First-principles data

Calculations on Y4Ir7Sn6 [Im-3m] with DFT-r2SCAN yield an unscreened free-carrier plasma energy ħω_p of 2.47 eV, an energy of the lowest plasmon mode of 15.83 eV, a fraction of incident sunlight absorbed by an opaque specimen of 52 %, a fraction of daylight transmitted by a 10-nm-thick film of 17 % and a mean imaginary dielectric constant ε₂ due to interband transitions at wavelengths of 800 to 2500 nm of 13.

With DFT-r2SCAN, we obtain for tetragonal Ta6WRh [I4/mmm] an ε2 at 3 eV excluding the intraband (Drude) term of 19 and an ε2 at 5 eV excluding the intraband (Drude) term of 13.

With r2SCAN+rVV10 shifted to the HSE06 gap, we obtain for tetragonal KNa2PSe4 [P-421c] a n∞ of 2.17, a high-frequency dielectric constant of 4.73, a n at 589 nm of 2.28, a Δn(λ → ∞) of 0.040, a birefringence at a wavelength of 589 nm of 0.047 and a direct-transition absorption onset at α = 1 × 10⁴ cm⁻¹ of 3.21 eV.

With DFT-HSE06, we obtain for tetragonal KPdCl2F [P4/mmm] a calculated VBM–CBM gap of 1.95 eV.

Calculations on rhombohedral Sc3ZrNi4 [R-3m] with DFT-r2SCAN yield a cell volume per atom of 15.8 A^3/atom.

With r2SCAN shifted to the HSE06 gap, we obtain for hexagonal NaNd3GeS7 [P63] (remark: 4f levels left out) a direct-transition absorption onset at α = 1 × 10⁴ cm⁻¹ of 3.37 eV, a calculated onset–gap separation (E_onset − E_gap) of 0.45 eV, a direct-transition absorption onset at α = 10 × 10⁴ cm⁻¹ of 3.60 eV, a 589 nm absorption coefficient due to k-conserving transitions of 0.00 per μm and an ideal solar cell efficiency η (thickness L = 0.5 μm, direct absorption) of 2.2 %.

Calculations on orthorhombic Rb4Au3Cd [Pmm2] with DFT-r2SCAN yield a closest Au–Cd contact distance of 2.79 Å, a minimum Au–Au interatomic distance of 2.92 Å and a closest Rb–Au contact distance of 3.47 Å.

Calculations on monoclinic ZrMnP [P21/m] with DFT-r2SCAN yield a Zr 4d PDOS at EF (states/eV/Zr atom) of 0.56, a Mn 3d PDOS at EF (states/eV/Mn atom) of 0.63 and a P 3p PDOS at EF (states/eV/P atom) of 0.068.

With r2SCAN+rVV10, we obtain for tetragonal CsDyTe4 [P4/nbm] an electron density-of-states effective mass of 2.4 m_e, an effective density of states for electrons at T = 300 K of 9e+19 per cm³, a splitting between the lowest and second-lowest conduction bands of 0.00 eV, a hole effective mass of 0.39 m_e, an effective hole mass for density of states calculations of 0.94 m_e and an effective density of states in the valence band at 300 K of 2.3e+19 per cm³.

Calculations on tetragonal ScPd9Zn2 [P4/mmm] with DFT-r2SCAN yield a wavelength at the reflectance minimum of 700 nm and a reflectivity at the dip of 52 %.

Calculations on Sr2Pt4Ge3P [P-4m2] with DFT-r2SCAN yield a D(EF) with spin-orbit interaction of 0.46 per eV per atom.

Calculations on Sr2CaInN [P4/mmm] with r2SCAN+rVV10 yield a modulus of rigidity of 32.0 GPa, a modulus of elasticity of 77.9 GPa, a transverse contraction ratio of 0.22, a ρ of 4.19 g/cm^3, a hydrostatic bulk modulus of 45.4 GPa and a universal anisotropy index A^U of 0.16.